DFT results

Task: estimate the LAK on r2SCAN geometries result for InGaZnO4 (R3m) with Ta on 11.1% of the Ga sites (1.4×10²¹ cm⁻³) (crystal with Ga and Zn in separate layers, periodic array of neutral dopants, at the undoped r2SCAN lattice, site symmetry m, no spin-orbit coupling) (remark: not checked against measurements; another form is close in energy, and other methods may prefer it).
Answer: cell volume times rms matrix element of the dopant potential between conduction states separated by 0.73 Å⁻¹ and lying 1.51 eV from the band edge 53 eV Å³

Q: What does LDA on r2SCAN+rVV10 geometries give for a freestanding (101)-oriented tetragonal ZrO2 (P42/nmc) thin film with a thickness of 5 cation layers (indexed with a = 3.6 Å, b = 3.6 Å, c = 5.2 Å, 4 × (O → NH) per 45 Å² on each surface) (remark: not checked against measurements; sensitive to the arrangement of H)?
A: The magnitude of the vacuum-level offset between the two faces is 0.06 eV.

Task: estimate the LAK on r2SCAN geometries result for an O atom (bonded to 1 In and 3 Ga; to 1 In and 2 Ga without the defect; 2.96 Å from the defect) at interstitial H (charge -1; as H on metal; nearest metals In at 1.8 Å, In at 2.1 Å, Ga at 2.7 Å, In at 3.2 Å and Ga at 3.4 Å) in a-InGaO (In:Ga = 1:1) (remark: such values missed their lab check; a learned potential made the glass; usually not the lowest form at this charge; includes a lasting rearrangement of the glass).
Answer: electric quadrupole coupling constant C_Q of the O-17 nucleus 1.56 MHz

Task: estimate the optB88-vdW//rev-vdW-DF2 result for Al–Cl bond scission in Al(Me-amd)Cl2* yielding Al(Me-amd)Cl* + Cl* on the Al/Ru termination of RuAl(110) (Me-amd: N,N'-dimethylacetamidinate) (remark: the same calculation in rev-vdW-DF2 missed its lab check).
Answer: activation energy (Ea) relative to the adsorbed reactant state 0.09 eV and Ea,app (from the gas-phase reactant) -2.06 eV

Task: estimate the rev-vdW-DF2 result for an ordered monolayer of the thiol C6H6S (R-SH → RS* + ½ H2, R = phenyl) on bare Pd(111) substrate (4.36 molecules/nm², 2 per cell) (remark: r2SCAN+rVV10's magnetism here may be an artefact).
Answer: ⟨N_bonds⟩ (molecule–surface) 3 per molecule and mean bond length between adsorbate S and surface Pd 2.33 Å

Task: estimate the PBEsol ΔSCF on HSE06 geometries result for a Hf atom (bonded to 6 O at 1.99 to 2.15 Å; 3.7 Å from the defect's centre; 3.3 Å into the amorphous Hf0.5Zr0.5O2 from the interface) at interstitial H (charge +1; 4.6 Å into the amorphous Hf0.5Zr0.5O2 from the interface) in a stack of amorphous SiO2 capped with amorphous Hf0.5Zr0.5O2 (remark: atoms' shifts narrowly missed their lab check; one small model of the interface; the frozen core made Hf's shifts 21% too large in test molecules).
Answer: Hf 4f core-level shift (CLS) referenced to the same atom in the defect-free cell 0.17 eV, Hf 4f ΔBE, initial-state part (with defect minus without, same atom) 0.19 eV and final-state relaxation contribution to the Hf 4f BE shift vs. the same atom with no defect -0.02 eV

Q: What does HSE give for the complex formed by carbon incorporated on the oxygen sublattice and yttrium incorporated on the zirconium sublattice in ordered Hf0.5Zr0.5O2 (Pc) (ordered phase of the alloy, minimum-energy defect configuration at each q) (remark: its two charges lie on unlike sites or axes; not checked against measurements)?
A: The (2+/1+) charge transition level above the VBM is 3.00 eV, the pressure coefficient of ε(+2/+1) − EV is -17 meV/GPa and the pressure derivative of the (+2/+1) level depth below the conduction-band minimum is 28 meV/GPa.

Q: What does r2SCAN with HSE06 band edges give for rhenium incorporated on the silicon sublattice in Si2CN4 (Aea2) (μi = μi(pure element) for every species) (remark: not checked against measurements)?
A: The formation energy with the Fermi level at midgap is 5.98 eV and the defect charge state q (EF at midgap) is 0.00 e.